First-principles data

amorphous In-Zn-O with In:Zn = 1:5, Zn atom (bonded to 4 O; 2.90 Å from the defect) at interstitial H (charge +1; as a hydroxyl; nearest metals Zn at 2.4 Å, Zn at 2.6 Å, Zn at 2.6 Å, Zn at 2.8 Å and Zn at 2.9 Å) by r2SCAN (remark: not checked against measurements; a learned potential made the glass; includes a lasting rearrangement of the glass; without the cell's charged background, about 0.2 eV higher per unit of positive charge; with the core hole its sign may differ) -> initial-state Zn 1s core-level shift (CLS) from the mean Zn binding energy in the defect-free film -0.21 eV, Zn 1s binding energy shift without final-state effects, relative to the same atom in the absence of the defect 0.09 eV
amorphous Ga-Zn-O with Ga:Zn = 1:5, Zn atom (bonded to 4 O; 3.66 Å from the defect) at an O vacancy holding two H (charge +2; as one H on metal and a hydroxyl; the missing O was bonded to 4 Zn; nearest metals Zn at 1.9 Å, Zn at 2.0 Å, Zn at 2.4 Å, Zn at 2.7 Å and Zn at 3.5 Å) by r2SCAN (remark: not checked against measurements; a learned potential made the glass; without the cell's charged background, about 0.2 eV higher per unit of positive charge; with the core hole its sign may differ) -> initial-state Zn 1s core-level shift (CLS) from the mean Zn binding energy in the defect-free film -0.02 eV, Zn 1s binding energy shift without final-state effects, relative to the same atom in the absence of the defect 0.05 eV